Calculated properties

[a mean-field microkinetic model on optB88-vdW//rev-vdW-DF2 (worse than guessing on published processes)] WSi2 thermal ALD with alternating WCl5 and SiH2Cl2 pulses, WCl5 first, on Si-terminated tetragonal WSi2(112), doses: 10 Pa for 2 s then 100 Pa for 10 s, with 5 s purges (remark: this model missed its lab check; some by-products' volatility is assumed; saturation is unsure, as dense layers rebuild the surface; no growth of WSi2; that may be false, as this functional puts deposition too far uphill): net growth per cycle of silicon at a deposition temperature of 300 °C = 0.00 atoms/nm²
[a mean-field microkinetic model on RPBE//rev-vdW-DF2 (worse than guessing on published processes)] thermal ALD of Ti5Si3 on Si/Ti-terminated Ti5Si3(0001) from Ti(CH3)2Cp2, then SiH3CH3, doses: 10 Pa for 2 s then 100 Pa for 10 s, with 5 s purges (remark: this model missed its lab check; the model has no sink for the precursor's carbon, so any that stays limits growth; saturation is unsure, as dense layers rebuild the surface; no growth of Ti5Si3, with solid SiC favoured; that may be false, as this functional puts deposition too far uphill): net growth per cycle of silicon at a deposition temperature of 300 °C = 0.00 atoms/nm², net growth per cycle of titanium at a deposition temperature of 300 °C = 0.00 atoms/nm², net growth per cycle of silicon at a deposition temperature of 400 °C = 0.00 atoms/nm², net growth per cycle of titanium at a deposition temperature of 400 °C = 0.00 atoms/nm²
[a mean-field microkinetic model on RPBE//rev-vdW-DF2 (worse than guessing on published processes)] TiSi2 thermal ALD using TiI4 as the first precursor and SiH2I2 as the second, on the Si/Ti-terminated C54-TiSi2(131) substrate (a < b < c), doses: 10 Pa for 2 s then 100 Pa for 10 s, with 5 s purges (remark: this model missed its lab check; some by-products' volatility is assumed; saturation is unsure, as dense layers rebuild the surface; self-limited growth): net growth per cycle of silicon at a deposition temperature of 300 °C = 1.4 atoms/nm², net growth per cycle of titanium at a deposition temperature of 300 °C = 0.69 atoms/nm²
[a mean-field microkinetic model on RPBE//rev-vdW-DF2 (worse than guessing on published processes)] MoSi2 thermal ALD with alternating MoBr4 and SiH3CH3 pulses, MoBr4 first, on Si-terminated tetragonal MoSi2(112), doses: 10 Pa for 2 s then 100 Pa for 10 s, with 5 s purges (remark: this model missed its lab check; growth from the precursor alone may be false; some by-products' volatility is assumed; saturation is unsure, as dense layers rebuild the surface; no growth of MoSi2; that may be false, as this functional puts deposition too far uphill): net growth per cycle of silicon at a deposition temperature of 300 °C = -0.0078 atoms/nm²
[a mean-field microkinetic model on optB88-vdW//rev-vdW-DF2 (worse than guessing on published processes)] thermal ALD of ZrSi2 on Si-terminated ZrSi2(021) (axes c < a < b) from ZrCp2Cl2, then SiH4, doses: 10 Pa for 2 s then 100 Pa for 10 s, with 5 s purges (remark: this model missed its lab check; the model has no sink for the precursor's carbon, so any that stays limits growth; no growth of ZrSi2, with solid SiC favoured; that may be false, as this functional puts deposition too far uphill): net growth per cycle of silicon at a deposition temperature of 400 °C = 0.00 atoms/nm², net growth per cycle of zirconium at a deposition temperature of 400 °C = 0.00 atoms/nm²